Na2AgCl3 (space group #71) / mBEEF (remark: doubtful: it includes the strain energy of another functional's geometry) / E_form -1.60 eV per atom
Ba2CuZn (space group Amm2) / PBEsol / incompressibility 19 GPa
SrTl3(111) surface (space group #221), 16.9 Å film / optB88-vdW / calculated VBM–CBM gap 0.00 eV
delta-Pd2Al3 (space group #164), Ga_Pd, 1 in 12 / PBEsol+SOC / average DOS within approximately ±0.4 eV of the Fermi level 0.220 states/eV per atom
Mn3Pt5 (space group #10), neutral V_Pt (site 4 of 4), 32-atom cell, Mn-rich / r²SCAN / formation enthalpy 0.93 eV
Ca2LaRuO6 (space group #148), Fe_Ru, 1 in 4 / PBEsol+SOC (remark: doubtful: the moment doesn't fit the electron count, so bands are partly filled on this k-mesh) / net spin magnetic moment per cell 11.86 Bohr magnetons / maximum local spin moment 2.398 Bohr magnetons / magnitude of the largest atomic orbital magnetic moment 0.034 Bohr magnetons
Ag3In2GaSe6 (space group #12) / PET-OMAD-S (machine-learned potential) / G_VRH 24.26 GPa / E_Hill 65.22 GPa / maximum zone-centre vibrational frequency of the computational cell 169.9 cm^-1 / enthalpy of mixing ΔH_mix from the R-3m end members AgInSe2 and AgGaSe2 4.908 meV atom⁻¹ / Poisson's ratio from the Hill-averaged bulk and shear moduli 0.344 / polycrystalline longitudinal sound velocity 3.760 km s⁻¹
TaSi2 (space group #153), Sb_Si, 1 in 18 / LDA / average DOS within approximately ±0.4 eV of the Fermi level 0.303 states/eV per atom
TiPt4S3Se7 (space group #8) / r²SCAN (remark: doubtful: it includes the strain energy of another functional's geometry) / E_form -0.61 eV per atom
Eu3B2O6 (space group #167), neutral V_O, 44-atom cell, from the pure elements / HSE06 (remark: doubtful: it includes the strain energy of another functional's geometry) / formation enthalpy 6.34 eV
MgAg2GeTe4(100) surface (space group #121), 12.7 Å film / WC / E_vac − E_VBM 5.40 eV
La3FeGa3Ge2(10-10) surface (space group #189), 18.5 Å film / r2SCAN+rVV10 / average DOS within approximately ±0.2 eV of the Fermi level 0.325 states/eV per atom